First-principles data

| Formula | Case | Theory | Energy relative to the unstrained cell [meV/atom] | Mean in-plane stress, positive in tension [GPa] |
|---|---|---|---|---|
| CaBe2Ge2-type SrPt2As2 | -2.4% (100) biaxial strain, out-of-plane dimension fixed | PET-OMat-S (machine-learned potential) | 17.86 | -6.206 |